First-principles data

Crystal	Space group	System	Functional	Remark	Result
monoclinic SbAsTe₃	C2/m	(201) face, top layer Te, then Te and As, from the bulk band edges	HSE06	-	ionization potential 4.87 eV
monoclinic Sr₂Ti₆O₁₃	C2/m	(100) face, top layer half a layer of O, then Sr	r2SCAN+U	-	calculated gap at face 0.80 eV
L12 TiPt3	Pm-3m	dilute Mn solute	r2SCAN	it replaces Ti; with a chemical potential of -3.2 eV for the replaced atom	heat of solution from its element -2.47 eV
beta-HfMo2O8	C2/c	Nb on Hf's site	HSE06	-	transition level above valence band (+1/0) 3.45 eV; transition level below conduction band (+1/0) 0.93 eV